First-principles data

Q: What does AM05 give for tetragonal Sr2TiNbO6 (space group I4/m, No. 87) ((001)-plane biaxial strain: +1.5%) (remark: doubtful)?
A: The density of states within about 0.2 eV of the Fermi level is 0.208 states/eV per atom, the energy relative to the unstrained cell is 5.890 meV/atom and the mean in-plane stress, positive in tension is 5.062 GPa.

Task: estimate the r2SCAN result for a two-dimensional (2D) nanosheet of TaSn3Se8 (under an in-plane biaxial strain of +3%) (remark: doubtful).
Answer: density of states within about 0.2 eV of the Fermi level 0.254 states/eV per atom